First-principles data

Task: estimate the DFT-r2SCAN result for Ta at the Σ3 (111)[1-10] symmetric tilt grain boundary in bcc W (substituting on the most open W site, one solute atom per 0.70 nm²) (remark: this method missed its lab check).
Answer: energy change on moving the solute from a substitutional site in bulk W to the segregation site -0.22 eV

Q: What does DFT-r2SCAN give for P segregated to the coincidence interface between W(001) and TiN(001) (substituting on the most compressed W site, one solute atom per 0.80 nm², matched at 8:9 surface cells, rotated by 45°, TiN strained by -0.2% and -0.2%) (remark: not checked against measurements; an idealized interface, with no sites tried inside the TiN)?
A: The energy change on moving the solute from a substitutional site in bulk W to the segregation site is -2.92 eV.